1. BaCdTe2 (space group Pnma): HSE06 calculated direct gap E_g^dir 1.96 eV
2. Ba2Mn2TiSi2O9(PO4) (space group P-1): r2SCAN+U calculated direct gap E_g^dir 0.63 eV